Simulation summary

PBE predicts that beta-lutetium disilicate (remark: doubtful) has a formation enthalpy of -3.29 eV atom⁻¹.
revPBE predicts that cubic PbVO3 (Pm-3m) (spins ferromagnetic) (remark: doubtful: it includes the strain energy of another functional's geometry) has a formation enthalpy of -1.72 eV atom⁻¹.
PET-MAD-S 1.6 (machine-learned potential) gives CGe3Ti4 (P-43m, No. 215) a cell volume per atom of 21.0 Å^3/atom.
PBE predicts that ordered WS1.5Te0.5 (Pmc21, No. 26) has a computed band gap Eg of 0.74 eV.
PBE gives CoNiO6Ti2 (R3, No. 146) (+1.5% uniaxial strain along [0001]) a magnetic moment per atom of 0.50 μB/atom.
PBEsol predicts that a 2D form of YOBr (yttrium oxide bromide) has an average in-plane Young's modulus of the sheet of 111.7 N/m.
PET-OMat-S+D3(BJ) (machine-learned potential) gives Hg5Se4Te (I-4m2) an elastic constant C44 of 19.63 GPa, a VRH Poisson's ratio of 0.368, a polycrystalline longitudinal sound velocity of 2.848 km s⁻¹, an aggregate shear-wave velocity VS of 1.303 km s⁻¹ and a Debye temperature (elastic) of 139.8 K.
PBE+D3(BJ) predicts that AsB4Ga2N5 (P3m1, No. 156) has a computed band gap Eg of 0.00 eV.
LDA predicts that Al3In3N2Sb4 (P3m1, No. 156) has a density of states within about 0.4 eV of the Fermi energy of 0.197 states/eV per atom.
PBE predicts that N3Nb2Ta (Amm2, No. 38) (+2% uniaxial strain along [100]) has a density of states within about 0.4 eV of the Fermi energy of 0.189 states/eV per atom, an E(ε) − E(0) of 6.942 meV/atom and a uniaxial stress (+ tensile, − compressive) of 10.61 GPa.
PBEsol gives Sr2SeSO2 (Cc) (+3% biaxial strain in the (001) plane, other dimensions held) (remark: doubtful) a hole effective mass (harmonic mean over directions) of 1.583 m_e.
r²SCAN predicts that cubic SrTiO3 (Pm-3m) (+2.4% uniaxial strain along [110], other dimensions held) has a hole effective mass (harmonic mean over directions) of 1.227 m_e.